* added carbon atom in amorphous Ru80P20, single cell, most stable site, Ru neighbors at 2.00, 2.01, 2.02, 2.08, 2.10, 2.24 Å: DFT (r2SCAN) (remark: a learned potential made the glass) carbon vibrational wavenumber in the fixed host (lowest of three modes) 482 cm^-1, intermediate of the three vibrational eigenfrequencies of the C atom in a static host 553 cm^-1, carbon vibrational wavenumber in the fixed host (highest of three modes) 565 cm^-1
* added carbon atom in amorphous Al60Ti40, in one cell, at the highest saddle of the easiest endless path, with nearby atoms Al 1.99, Ti 2.01, Ti 2.02, Al 2.03 Å away: DFT (r2SCAN) (remark: a learned potential made the glass; no mode is imaginary here, as the unstable one also moves the host) carbon vibrational wavenumber in the fixed host (lowest of three modes) 142 cm^-1, intermediate of the three vibrational eigenfrequencies of the C atom in a static host 557 cm^-1, carbon vibrational wavenumber in the fixed host (highest of three modes) 642 cm^-1